First-principles data

Formula; Space group; Functional; Remark; Result
PbSb2O6-type SrSb2O6; P-31m; r²SCAN; -; "highest phonon frequency 693 cm-1; highest longitudinal phonon frequency at gamma 693 cm-1; mean phonon frequency 377 cm-1; Debye temperature of the mean phonon frequency 724 K; widest phonon gap 97 cm-1; zero point energy 70.2 meV/atom"
Cs2PoI6; Fm-3m; r2SCAN+rVV10; -; "highest phonon frequency 160 cm-1; highest longitudinal phonon frequency at gamma 159 cm-1; mean phonon frequency 62 cm-1; Debye temperature of the mean phonon frequency 119 K; widest phonon gap 44 cm-1; zero point energy 11.5 meV/atom"
SrGe2F6; C2/c; r²SCAN; -; "highest phonon frequency 566 cm-1; highest longitudinal phonon frequency at gamma 565 cm-1; mean phonon frequency 225 cm-1; Debye temperature of the mean phonon frequency 432 K; widest phonon gap 26 cm-1; zero point energy 41.9 meV/atom"
sarcopside-type Ni3(PO4)2; P21/c; r2SCAN+U; -; "highest phonon frequency 1156 cm-1; highest longitudinal phonon frequency at gamma 1155 cm-1; mean phonon frequency 473 cm-1; Debye temperature of the mean phonon frequency 908 K; widest phonon gap 208 cm-1; zero point energy 88.0 meV/atom"
Bi6O8S; R-3; r²SCAN; -; "highest phonon frequency 626 cm-1; mean phonon frequency 247 cm-1; Debye temperature of the mean phonon frequency 475 K; widest phonon gap 32 cm-1; zero point energy 46.0 meV/atom; isochoric specific heat at 298 K 0.226 J/(g K)"
CdBeTe2; Pna21; r2SCAN+rVV10; -; "highest phonon frequency 466 cm-1; highest longitudinal phonon frequency at gamma 465 cm-1; mean phonon frequency 186 cm-1; Debye temperature of the mean phonon frequency 356 K; widest phonon gap 235 cm-1; zero point energy 34.5 meV/atom"
sillimanite-type LiZn(SO4)F; -; r²SCAN; -; "highest phonon frequency 1248 cm-1; highest longitudinal phonon frequency at gamma 1248 cm-1; mean phonon frequency 443 cm-1; Debye temperature of the mean phonon frequency 849 K; widest phonon gap 353 cm-1; zero point energy 82.3 meV/atom"
Mg2GeI6; P-31m; r2SCAN+rVV10; -; "highest phonon frequency 255 cm-1; highest longitudinal phonon frequency at gamma 255 cm-1; mean phonon frequency 106 cm-1; Debye temperature of the mean phonon frequency 204 K; widest phonon gap 27 cm-1; zero point energy 19.8 meV/atom"
rhombohedral Ni3S2; -; r²SCAN; -; "highest phonon frequency 373 cm-1; mean phonon frequency 240 cm-1; Debye temperature of the mean phonon frequency 460 K; widest phonon gap 30 cm-1; zero point energy 44.6 meV/atom; isochoric specific heat at 298 K 0.460 J/(g K)"
Li2C2N8·2H2O; P-1; r2SCAN+rVV10; -; "highest phonon frequency 3323 cm-1; highest longitudinal phonon frequency at gamma 3323 cm-1; mean phonon frequency 895 cm-1; Debye temperature of the mean phonon frequency 1716 K; widest phonon gap 1451 cm-1; zero point energy 166.4 meV/atom"
TbPt2Si2; I4/mmm; r²SCAN; -; "highest phonon frequency 451 cm-1; mean phonon frequency 178 cm-1; Debye temperature of the mean phonon frequency 342 K; widest phonon gap 127 cm-1; zero point energy 33.2 meV/atom; isochoric specific heat at 298 K 0.189 J/(g K)"
Fr2PdCl5; P4/mmm; r2SCAN+rVV10; may be too low, without LO-TO splitting; highest phonon frequency 326 cm-1
Ba2Y3Si2O8F5; Pba2; r²SCAN; -; "highest phonon frequency 1016 cm-1; highest longitudinal phonon frequency at gamma 1015 cm-1; mean phonon frequency 351 cm-1; Debye temperature of the mean phonon frequency 673 K; widest phonon gap 249 cm-1; zero point energy 65.3 meV/atom"
AgMg2InS4; I-42m; r²SCAN; -; "highest phonon frequency 391 cm-1; highest longitudinal phonon frequency at gamma 391 cm-1; mean phonon frequency 210 cm-1; Debye temperature of the mean phonon frequency 403 K; widest phonon gap 19 cm-1; zero point energy 39.1 meV/atom"
CaV4O10; Pmm2; r2SCAN+U; -; "highest phonon frequency 1099 cm-1; highest longitudinal phonon frequency at gamma 1088 cm-1; mean phonon frequency 407 cm-1; Debye temperature of the mean phonon frequency 780 K; widest phonon gap 45 cm-1; zero point energy 75.6 meV/atom"
SbO(AsO4); C2/c; r²SCAN; -; "highest phonon frequency 962 cm-1; highest longitudinal phonon frequency at gamma 962 cm-1; mean phonon frequency 423 cm-1; Debye temperature of the mean phonon frequency 812 K; widest phonon gap 167 cm-1; zero point energy 78.7 meV/atom"